Simulation summary

Q: What does DFT-r2SCAN give for In3RhMg2 [Pmma, #51]?
A: The a-axis lattice constant is 9.076 Å, the cell parameter along the b axis is 3.658 Å and the lattice parameter c is 7.508 Å.